First-principles data

When a Sr vacancy (V(Sr)) in rhombohedral ordered Sr0.5Ca0.5Te0.5Se0.5 (R3m) is calculated with r2SCAN+rVV10 with HSE06 band edges, the unpaired electrons (charge -1) is 1 and the unpaired electrons (charge -2) is 0.00. When Li on Ca's site in Ca2SnO4 (Pbam) is calculated with r2SCAN with HSE06 band edges, the unpaired electrons (charge +2) is 1, the unpaired electrons (charge +1) is 0.00, the unpaired electrons (charge 0) is 1 and the unpaired electrons (charge -1) is 0.00. We ran r2SCAN with HSE06 band edges on a Mg interstitial (Mg(i)) in orthorhombic HfO2 (Pca2_1) (remark: further charges may be stable) and found that its unpaired electrons (charge +2) is 0.00 and its unpaired electrons (charge +1) is 1. When a substitutional Na impurity at the Ca site (Na(Ca)) in monoclinic Li4Ca2MgSi2N6 (C2/m) is calculated with r2SCAN with HSE06 band edges (remark: further charges may be stable), the unpaired electrons (charge 0) is 1 and the unpaired electrons (charge -1) is 0.00. When a substitutional Mg impurity at the Sc site (Mg(Sc)) in zircon-type ScPO4 (I4_1/amd) is calculated with r2SCAN with HSE06 band edges (remark: further charges may be stable), the unpaired electrons (charge 0) is 1 and the unpaired electrons (charge -1) is 0.00. When a substitutional Mn impurity at the Ti site (Mn(Ti)) in monoclinic BaTi5O11 (P2_1/c) (site 4e at 0.49 0.17 0.07) is calculated with r2SCAN with HSE06 band edges (remark: further charges may be stable; Its formation energy is below zero at every Fermi level, so either the crystal takes up this defect in bulk, or a competing phase that would limit it isn't listed), the unpaired electrons (charge 0) is 3 and the unpaired electrons (charge -1) is 4. When a substitutional Mg impurity at the Al site (Mg(Al)) in monoclinic ordered Sc0.125Al0.875N (Cm) (site 2a at 0.51 0 0.01) is calculated with r2SCAN with HSE06 band edges (remark: further charges may be stable), the unpaired electrons (charge 0) is 1 and the unpaired electrons (charge -1) is 0.00. When O on N's site in YAl3N4 (Cm) (site 2a at 0.57 0 0.27) is calculated with r2SCAN with HSE06 band edges (remark: further charges may be stable), the unpaired electrons (charge +1) is 0.00 and the unpaired electrons (charge 0) is 1. When a substitutional N impurity at the O site (N(O)) in orthorhombic V2O5 (Cmcm) (site 8f at 0 0.25 0.57) is calculated with r2SCAN+rVV10 with HSE06 band edges, the unpaired electrons (charge +3) is 2, the unpaired electrons (charge +2) is 1, the unpaired electrons (charge +1) is 0.00 and the unpaired electrons (charge -1) is 0.00. We ran r2SCAN+rVV10 with HSE06 band edges on a Cu-on-Ga antisite (Cu(Ga)) in tetragonal CuGa2AsTe2 (I-4m2) (remark: further charges may be stable) and found that its unpaired electrons (charge 0) is 0.00, its unpaired electrons (charge -1) is 1 and its unpaired electrons (charge -2) is 0.00. When a substitutional F impurity at the S site (F(S)) in orthorhombic ordered W0.5Mo0.5S2 (Cmm2) (site 4e at 0 0.12 0.33) is calculated with r2SCAN+rVV10 with HSE06 band edges, the unpaired electrons (charge +1) is 0.00, the unpaired electrons (charge 0) is 1 and the unpaired electrons (charge -1) is 0.00. We ran r2SCAN with HSE06 band edges on a substitutional N impurity at the O site (N(O)) in triclinic Tl2(IO3)3 (P-1) (site 2i at 0.47 0.62 0.81) (remark: further charges may be stable) and found that its unpaired electrons (charge +3) is 0.00, its unpaired electrons (charge +2) is 1 and its unpaired electrons (charge -1) is 0.00.